Calculated properties

MACE-MPA-0 (machine-learned potential) run on NiFeLaSi2 (space group I-4m2) finished: heat of formation = -0.69 eV atom⁻¹
PBEsol run on Sr2MgSe3 (space group Immm) finished: atomic volume = 26.6 Å3/atom